Computed values

| Compound | Space group | System | Theory | Mean outward shift of the defect site's first shell of neighbours [Å] | Largest shift of a host atom [Å] |
|---|---|---|---|---|---|
| ZrTi4N2 | R-3m, #166 | neutral titanium vacancy (V_Ti) (site 1 of 2), 28-atom cell | r2SCAN meta-GGA | 0.063 | 0.104 |